DFT results

## PdNi, (110) film, about 9 Å thick ({100} on the underlying cubic axes)
PBEsol results
work function: 5.1 eV

## Hf₅CN₄ (I4/m)
PET-OMAD-S (machine-learned potential) results
elastic constant C44: 133.1 GPa
Poisson's ratio (Hill average): 0.239
longitudinal speed of sound in a polycrystal: 5.911 km/s
transverse speed of sound in a polycrystal: 3.461 km/s
elastic Debye temperature: 505.6 K

## Ta₄NbN₅ (P6̄m2), Zr replacing Nb, substitution level 1/4
PBE results
remark: doubtful
density of states within about 0.4 eV of the Fermi level: 0.133 states/eV per atom

## W₃MoSe₅STe₂ (Pm)
r2SCAN+D3(BJ) results
volume: 22 Å³/atom

## Pt2Al3 (P-3m1), neutral Pt vacancy, 30-atom cell, Al-rich
PBEsol results
defect formation energy: 0.7 eV

## AgGaNBr (R3m), Ge substituting for Ga, 1 in 7
r2SCAN+D3(BJ) results
substitution energy: 1.6 eV

## Sc₅In₂N₇ (Immm), Sn replacing In, substitution level 1/4
PBEsol results
substitution energy: 0.5 eV

## boron nitride, Sn replacing B in a sheet, in-plane biaxial strain ε = +1.6%, substitution fraction 1/16
PBEsol results
substitution energy: 5.7 eV

## GeSi₁₅ (P3m1), P replacing Si (site 1 of 15), substitution level 1/45
HSE06 results
remark: doubtful
net spin moment of the cell: 0.500 μB
largest spin moment on one atom: 0.015 μB

## CsK₃Ag₄Ti₂Te₈ (Amm2)
PBEsol results
volume: 32 Å³/atom

## Ga₂PBi (R3m), (112̄0) surface plane, d_slab = 8.4 Å
PBE results
mean distance to the nearest neighbour: 2.483 Å
distance between the film's outermost nuclei: 7.568 Å
shortest distance between two atoms: 2.377 Å

## iron monosilicide, (001) thin film, approximately 9 Å thick, with Ni on the outermost Fe sites
PBEsol results
density of states within about 0.2 eV of the Fermi level: 0.552 states/eV per atom

## titanium tetrachloride (C2/c)
r2SCAN+D3(BJ) results
lattice constant a: 11.54 Å
lattice constant b: 7.099 Å
lattice constant c: 5.940 Å
density: 2.589 g/cm³
mean distance to the nearest neighbour: 2.252 Å
β of the conventional cell: 90.42 °
experiment: TiCl4 (phase not stated): density = 2.06 g/cm³ (194 K, solid)

## TaVC₂ (P4/mmm)
PBEsol results
volume: 10 Å³/atom

## HfGeO4 (I41/a), neutral Ge-on-Hf antisite, 24-atom cell
HSE06@PBE results
calculated widest gap near the Fermi level: 3.582 eV
calculated gap between filled and empty levels: 3.582 eV

## boron phosphide, (101̄0) thin film, approximately 8 Å thick, with Ga on the outermost B sites
PBEsol results
mean distance to the nearest neighbour: 2.020 Å
height between the outermost atoms: 7.688 Å
distance from a replaced site to the nearest atom of the rest of the film: 2.413 Å

## Ag₂Mg₄Ga₂Se₃S₅ (P1)
r²SCAN results
hole mass (harmonic mean over directions): 1.265 m_e
energy of mixing from AgMg2GaS4 and AgMg2GaSe4 in the Pmn21 structure: 2.375 meV/atom

## SbGaSe₂Te (R3m), 2D sheet, 1-layer
PBE+D3(BJ) results
remark: doubtful
ionization energy: 4.4 eV

## ScYN₂ (P4/mmm), (110) surface plane, d_slab = 4.7 Å
PBE results
ionization energy: 2.8 eV

## Sc2BiO4Br, (101) film, about 7 Å thick (on the ordered crystal's own axes)
HSEsol results
ionization energy: 6.1 eV

## Ti₈C₅ (R3̄m), neutral Ti vacancy defect (3-fold site), Ti-rich limit, 26-atom supercell
r²SCAN results
defect formation energy: 4.6 eV

## willemite-II silicon nitride, O replacing N, substitution level 1/16
PBE results
lattice constant a: 6.529 Å
mean distance from the doped site to its 3 nearest neighbours: 1.841 Å
change in volume per atom: 0.977 %

## ZrTiSn₃Se₁₀ (Cm)
LDA results
remark: doubtful: it includes the strain energy of another functional's geometry
energy of mixing from Zr2Sn3Se10 and Ti2Sn3Se10 in the C2/m structure: 2.439 meV/atom

## vacancy-ordered double perovskite cesium hexachlorostannate, neutral Cs vacancy defect, 36-atom simulation cell
PBE results
mean outward shift of the defect site's first shell of neighbours: 0.071 Å
largest shift of a host atom: 0.075 Å